Computed values

compound; symmetry; system; method; remark; net spin moment [μB per atom]; observed
PbRuO3; Pm-3m; -; r2SCAN meta-GGA; -; 0.42; -
Y2Fe2O3S3; P-4m2; -; DFT (PBE); -; 0.43; -
RbLaCrO4; Pbcm; -; PBE+U; -; 0.00; -
NaCoVO4; Cmcm; -; r2SCAN meta-GGA; -; 0.00; -
InVTe3; P3m1; -; DFT-LDA; -; 0.40; -
cubic perovskite KNiF3; Pm-3m; +3% biaxial strain in the (001) plane; DFT (PBE); -; 0.00; -
FePtNi; P3m1; +2% biaxial strain in the (0001) plane, other dimensions held; PW91; -; 1.26; -
MnFeCoPt; Pmm2; -; vdW-DF2; -; 0.00; -
FeCo2Ni; P4/mmm; +2% [100] uniaxial strain, lateral dimensions fixed; RPBE; -; 1.60; -
diiron trioxide (Fe2O3); R-3c; -; r2SCAN meta-GGA; -; 1.25; saturation moment per atom 0.002 μB (α (hematite), in a saturating field, along perpendicular to [111], weak ferromagnetic moment of canted antiferromagnet)
CaMn2B2O7; R32; -; r2SCAN meta-GGA; -; 0.67; -
MoVS4; P-6m2; biaxially strained by -2.4% in the (0001) plane; DFT-LDA; -; 0.00; -
B2 MnPd; Pm-3m; -; WC; not the ground state; 2.21; -
MgFeO3; R-3; uniaxially strained by -2% along [0001]; DFT-LDA; -; 0.40; -
NaZnVO4; Cmcm; -; r2SCAN meta-GGA; -; 0.00; -
FeN; Fm-3m; -; DFT (PBE); "not the ground state; doubtful"; 1.06; -
MnBO3; R-3; -; DFT (PBEsol); -; 0.20; -
Ce2BiO2; I4/mmm; biaxially strained by -1.5% in the (100) plane; DFT (PBEsol); -; 0.21; -
SrCaZrMnO6; Pmmm; -; DFT-LDA; -; 0.30; -
LaMn2Si2; I4/mmm; +3% biaxial strain in the (001) plane, other dimensions held; revPBE; -; 0.74; unstrained LaMn2Si2 (ThCr2Si2 type, I4/mmm): saturation moment per atom 0.616 μB (powder, 4.2 K, at 20 kOe, Faraday method)
CoPd; P-6m2; -2.4% uniaxial strain along [11-20]; RPBE; -; 1.11; unstrained CoPd (phase not stated): saturation moment per atom 1.16 μB
SrTi2B2O7; R32; uniaxially strained by +3% along [11-20]; DFT (PBEsol); -; 0.17; -
CuCoPtNi; Pmmm; +1.5% equibiaxial strain in (100), other strain components zero; DFT (PBEsol); -; 0.70; -
Nb2MoVO8; Cmm2; -; DFT (PBEsol); not the ground state; 0.20; -
LiMnO2; P-1; -4.5% biaxial strain in the (001) plane; PBE+U; -; 0.00; -
Co3PdB2; Fmm2; -; DFT-LDA; -; 0.37; -
VFeS2F2; Pmm2; -; SCAN; -; 0.74; -
CoPdNi; P3m1; -; optB88-vdW; -; 0.91; -
PtNi2; I4/mmm; -; rev-vdW-DF2; -; 0.52; -
CoAl3; R-3m; -; DFT (PBEsol); -; 0.13; -
CuAlCr4S8; F-43m; -; SCAN; -; 0.86; -
vanadium(IV) oxide(B); C2/m; -; vdW-DF-cx; -; 0.33; -